DFT results

formula; system; method; remark; TS energy vs. gas-phase reactant [eV]
the reaction H2O2* → OOH* + H* on Mo(110) precovered with 8.9 Cl per nm²; 1.12 nm² cell; RPBE//rev-vdW-DF2; "only an estimate, as no saddle converged; a reactant or product has no intact minimum"; 1.78
reaction HI* → H* + I* on Ru(0001) precovered with 1.9 (EtCp) per nm²; simulation cell of 1.59 nm² in the surface plane; rev-vdW-DF2; "this method missed its lab check on clean surfaces' barriers; any barrier to entering the layer is left out"; -0.55